| crystal | system | method | remark | result |
|---|---|---|---|---|
| neutral Cd atom interacting with a neutral Cs atom in vacuum | lowest-lying state found, central collision (b = 0), energy in the centre-of-mass frame | scalar-relativistic r2SCAN | not checked against measurements | minimum internuclear distance at a collision energy of 1000 eV 0.735 Å; minimum internuclear distance at a collision energy of 3000 eV 0.529 Å |
| neutral Y atom interacting with a neutral Pt atom in vacuum | lowest-lying state found, central collision (b = 0), energy in the centre-of-mass frame | scalar-relativistic Hartree-Fock | not checked against measurements; lacks spin-orbit coupling, which matters here | minimum internuclear distance at a collision energy of 1 eV 1.888 Å; minimum internuclear distance at a collision energy of 3 eV 1.814 Å; minimum internuclear distance at a collision energy of 10 eV 1.642 Å; minimum internuclear distance at a collision energy of 30 eV 1.435 Å; minimum internuclear distance at a collision energy of 100 eV 1.184 Å |
| an isolated pair of neutral Ga and Ge atoms | lowest electronic state found, head-on collision, by centre-of-mass energy | scalar-relativistic ωB97M-V | not checked against measurements | minimum internuclear distance at a collision energy of 1 eV 1.829 Å; minimum internuclear distance at a collision energy of 3 eV 1.712 Å; minimum internuclear distance at a collision energy of 10 eV 1.500 Å; minimum internuclear distance at a collision energy of 30 eV 1.265 Å; minimum internuclear distance at a collision energy of 100 eV 1.006 Å; minimum internuclear distance at a collision energy of 300 eV 0.798 Å |
| neutral Nb atom interacting with a neutral Hf atom in vacuum | lowest-lying state found, central collision (b = 0), energy in the centre-of-mass frame | scalar-relativistic LDA | not checked against measurements | minimum internuclear distance at a collision energy of 300 eV 0.928 Å; minimum internuclear distance at a collision energy of 1000 eV 0.698 Å; minimum internuclear distance at a collision energy of 3000 eV 0.516 Å |